{"formula": "KRb2Tl3I6", "sg": "C2/m, no. 12", "xc": "r2SCAN", "me* [m_e]": 0.44}
{"formula": "ScWN3", "sg": "P2_1/m, no. 11", "xc": "PBEsol", "me* [m_e]": 0.68}